{"compound": "PtMoO4", "space_group": "P-1, No. 2", "method": "MS-PBEl", "remark": "doubtful: it includes the strain energy of another functional's geometry", "energy relative to the P2/c ordering [meV atom⁻¹]": 0.93}
{"compound": "indium orthotantalate", "space_group": "C2, No. 5", "method": "DFT (r2SCAN)", "energy relative to the P2/c ordering [meV atom⁻¹]": 41.89}